Calculated properties

Compound	System	Method	Remark	QCC C_Q for In-115 [MHz]	Electric field gradient asymmetry parameter
am-InGaZnO4	In atom (bonded to 6 O; 3.94 Å from the defect) at an O vacancy holding one H (charge -1; as H on metal; the missing O was bonded to 1 Ga and 3 Zn; nearest metals Zn at 1.8 Å, Zn at 1.9 Å, Zn at 2.0 Å, Ga at 3.0 Å and In at 3.3 Å)	r2SCAN meta-GGA	such values missed their lab check, which had only other elements; a learned potential made the glass; it may ionize in a larger cell; metals trap two of the electrons, and in HSE06 such forms are almost never as stable as charge +1	157	0.81